Simulation summary

According to SevenNet-l3i5 (machine-learned potential), N2NbTi in P3m1 has a bulk modulus B of 202 GPa. According to MACE-MPA-0 (machine-learned potential), CoFe2Ni2 in Cm has a bulk modulus B of 170 GPa. According to PBEsol, ordered ZnSn0.5Si0.5O3 in R3 has a bulk modulus B of 166 GPa. According to PBE, ordered Ge1.5Sn1.5N4 in R-3m has a bulk modulus B of 180 GPa. At the PET-OMat-S+D3(BJ) (machine-learned potential) level, Cd2Zn2Se3S in Fmm2 shows a bulk modulus B of 58 GPa. According to PBE, LuS4Sc3 in Pm-3m has a bulk modulus B of 100 GPa. At the MACE-MPA-0 (machine-learned potential) level, Al5Ni3 in C2/m shows a bulk modulus B of 131 GPa. At the PBEsol level, zinc-blende Si0.5Ge0.5 in F-43m shows a bulk modulus B of 82 GPa. At the PET-OMAD-S (machine-learned potential) level, ordered CsAuBr1.5Cl1.5 in Fmm2 shows a bulk modulus B of 14 GPa. At the SevenNet-l3i5 (machine-learned potential) level, MnReGe2 in P21 shows a bulk modulus B of 146 GPa. At the PBE level, GeCSi10 in Cm shows a bulk modulus B of 93 GPa. According to PET-OMat-S (machine-learned potential), Co2InLi3O6 in C2/m has a bulk modulus B of 117 GPa. According to PBE, antiperovskite BiCa3N has a bulk modulus B of 54 GPa. According to PBEsol, Ni2Pd in P-3m1 has a bulk modulus B of 210 GPa. According to PET-MAD-S 1.6 (machine-learned potential), AlCMoTi in P-3m1 has a bulk modulus B of 148 GPa. At the PET-MAD-S 1.6+D3(BJ) (machine-learned potential) level, Al6AsP4Sb in Cm shows a bulk modulus B of 73 GPa. According to PET-MAD-S 1.6+D3(BJ) (machine-learned potential), InAl4GaN6 in P1 has a bulk modulus B of 194 GPa. According to PET-MAD-S 1.6 (machine-learned potential), AlAs2Ga4InP4 in Cm has a bulk modulus B of 71 GPa. According to PET-OMat-S (machine-learned potential), N3TaW2 in P-62m has a bulk modulus B of 353 GPa. At the SevenNet-l3i5 (machine-learned potential) level, GeSi9 in I-4m2 shows a bulk modulus B of 89 GPa. At the EAM (force field) level, CoFeNiPt in Pmmm shows a bulk modulus B of 185 GPa. At the PBE level, ordered Sn0.75Si0.25C in P-43m shows a bulk modulus B of 144 GPa. According to PBEsol, GeHfO8Si2 in C222 has a bulk modulus B of 210 GPa. According to LDA, Pb6SSe5 in C2/m has a bulk modulus B of 60 GPa.